Simulation summary

r2SCAN molecular dynamics run on β-Si3N4(0001) with 6.0 NH2 and 6.0 NH per nm², then modified (added HCl: 2.7 per nm²), recoil ejection of NH4 from the surface, kick along the outward normal to the group NH4 as a whole, which has no covalent bonds to the surface and whose N lies 1.01 Å below the highest atom, 1.50 nm² cell at 0 K, one trajectory after a recoil of 5.961 eV finished: maximum pull-back force F_max(NH₄) = 1.25 eV/Å, outward normal displacement Δz of NH₄ at the force maximum = 1.24 Å, polar emission angle of NH₄ on clearing the surface = 1 deg, translational kinetic energy of NH₄ parallel to the surface at the moment of escape = 0.00 eV, internal kinetic energy of NH₄ at the moment of escape = 0.00 eV, lattice kinetic energy as the departing NH₄ clears the slab = 0.07 eV